Calculated properties

glassy Nb₂O₅, reaction Nb-O + H2O → Nb-OH + H-O of one molecule with one Nb-O bond, one 2.05 Å bond taken as typical, in a 110° Nb–O–Nb linkage with 7 O on the attacked Nb and 2 Nb on the leaving-group O, once the product has formed | r2SCAN+rVV10 (remark: a learned potential made the glass; other bonds change too; the attacked bond doesn't fully break) | Nb···O separation of the attacked centre and the leaving atom: 2.14 Å | distance between the attacked Nb and the O of the molecule: 2.20 Å | r(O_mol···H_transferred): 3.66 Å | distance between the leaving-group oxygen and the transferring hydrogen: 0.97 Å
gaseous SnH3⁻, singlet, anion of: tin trihydride | ωB97X-D3(BJ) | Sn–H distance (center to ligand): 1.791 Å | ∠H–Sn–H: 93 degrees
amorphous In-Ga-Zn oxide (In:Ga:Zn = 4:2:3), H atom (neighbours In at 1.79 Å (which has 5 O), In at 2.13 Å (3 O), In at 2.30 Å (6 O); nearest O at 2.56 and 2.64 Å) at an O vacancy holding one H (charge -1; as H on metal; the missing O was bonded to 3 In; nearest metals In at 1.7 Å, In at 2.1 Å, In at 2.3 Å, Ga at 3.0 Å and Zn at 3.1 Å) | r²SCAN (remark: such values missed their lab check, which had only other elements; a learned potential made the glass; it may ionize in a larger cell; metals trap two of the electrons, and in HSE06 such forms are almost never as stable as charge +1) | ²H QCC (C_Q): 0.056 MHz | EFG asymmetry parameter η: 0.35
oxygen interstitial close to the amorphous HfO₂/amorphous SiO₂ interface, on the a-HfO₂ side, 0.3 Å from interface 2, bonds: 2 O at charge +2, 1 Hf and 1 Si at charge -2, Fermi level at the valence band maximum of a-HfO₂, chemical potential from O₂ molecules | HISS (remark: one site in one model; probably a metastable form; not checked against measurements) | E_f (q = +1): -0.04 eV | E_f (q = 0): 1.18 eV
gaseous TaBr4, name: tantalum tetrabromide | ωB97X-D3(BJ) | Ta–Br distance (center to ligand): 2.413 Å | smallest angle subtended at tantalum by two bonded bromine atoms: 105 degrees | θ_max(Br–Ta–Br): 118 degrees
the reaction SiI2(CH3)2* → SiI(CH3)2* + I* on Cu(111) | harmonic transition-state theory on RPBE//rev-vdW-DF2 | log10 γ at 300 °C, γ = reaction probability per gas-surface collision: -13.9
diamond cubic Si, point defect Zrᵢ, charge +1, spin 3/2, about Td symmetry, nucleus: Si with 4 Si at 2.35 to 2.36 Å, 8.06 Å from the atom with the most spin, mean of 24 alike | DD-PBE0 on HSE06 geometries (remark: the isotropic part lacks core polarization) | isotropic hyperfine constant a(²⁹Si): -2.40 MHz | axial component b of the ²⁹Si hyperfine tensor (A∥ = a + 2b): -0.07 MHz
the reaction Ru(dmbd)* + O* → Ru(CH3C(CH)C(CH2)CH3)* + OH* on Ru(10-15), dmbd: 2,3-dimethylbutadiene | r2SCAN+rVV10//rev-vdW-DF2 (remark: the same calculation in rev-vdW-DF2 missed its lab check) | E_act vs. separately adsorbed reactants: 1.63 eV
wurtzite CdS in P63mc, O on S's site, with the pure elements as reservoirs | r2SCAN+rVV10 with HSE06 band edges (remark: not checked against measurements) | defect formation energy E^f for a mid-gap Fermi level: -0.45 eV | defect charge state q (EF at midgap): 0.00 e
initially bare β-Si3N4(10-10), after replacing 2 N by 3 O at 2.3 places per nm², reaction 2 N(surface) + 3 H2O(g) → 3 O(surface) + 2 NH3(g), 1.32 nm² cell | rev-vdW-DF2//r2SCAN+rVV10 (remark: not checked against measurements; a rebuilt layer, which a real surface needn't reach) | coverage-averaged reaction energy, 0 → this coverage: -6.78 eV | mean reaction energy between 1.5 nm⁻² and this coverage: -6.43 eV
the gas-phase dissociative ionization e⁻ + InH(OiPr) → In(OiPr) + H⁺ + 2 e⁻ | ωB97M-V//ωB97X-D3(BJ) (remark: not checked against measurements) | thermochemical reaction threshold ΔE(0 K): 14.36 eV
electron-impact cracking of RhCl₂Br gas to RhCl₂⁺ + Br + 2e⁻ | r2SCAN-D4//ωB97X-D3(BJ) (remark: not checked against measurements; a ground state's spin is unsure) | thermochemical reaction threshold ΔE(0 K): 11.57 eV